Calculated properties

A-type lanthanum(III) oxide, iridium at the lanthanum position (IrLa)
functional: hybrid DFT (HSE06)
remark: this charge state isn't settled
nearest-neighbour Ir–O distance, charge state +6: 1.87 Å
Ir dopant offset from the lattice site at q = +6: 0.55 Å
nearest-neighbour Ir–O distance, charge state +3: 1.94 Å
Ir dopant offset from the lattice site at q = +3: 0.25 Å
nearest-neighbour Ir–O distance, charge state +2: 1.99 Å
Ir dopant offset from the lattice site at q = +2: 0.27 Å